Computed values

r2SCAN+rVV10 predicts that Li5Sn6 (Immm) has an atomic volume of 20.7 Å³ per atom.

r²SCAN gives half-Heusler YPdSb (F-43m, No. 216) an atomic volume of 23.7 Å³ per atom.